Calculated properties

Au2GeTe2 (P2_1/c)
functional: r2SCAN+rVV10
electron effective mass m* (in-plane): 0.43 mₑ
electron effective mass mn* (density of states): 1.5 mₑ
NC (300 K): 4.5e+19 cm^-3
CB1–CB2 separation: 0.12 eV
hole effective mass mh*: 0.40 mₑ
effective mass of holes within the layers: 0.58 mₑ

Te2O3F2 (P-1)
functional: r2SCAN+rVV10
electron effective mass m* (in-plane): 0.95 mₑ
electron effective mass mn* (density of states): 1.5 mₑ
NC (300 K): 4.6e+19 cm^-3
CB1–CB2 separation: 0.38 eV
hole effective mass mh*: 1.8 mₑ
effective mass of holes within the layers: 1.6 mₑ

β-PbO (Pbcm)
functional: r2SCAN+rVV10
electron effective mass m* (in-plane): 0.32 mₑ
electron effective mass mn* (density of states): 0.91 mₑ
NC (300 K): 2.2e+19 cm^-3
CB1–CB2 separation: 0.00 eV
hole effective mass mh*: 3.9 mₑ
effective mass of holes within the layers: 5.0 mₑ

Mg(NH3)(H5BN)2 (P2_1/c)
functional: r2SCAN+rVV10
electron effective mass m* (in-plane): 1.2 mₑ
electron effective mass mn* (density of states): 3.4 mₑ
NC (300 K): 1.6e+20 cm^-3
CB1–CB2 separation: 0.00 eV
hole effective mass mh*: 3.9 mₑ
effective mass of holes within the layers: 2.8 mₑ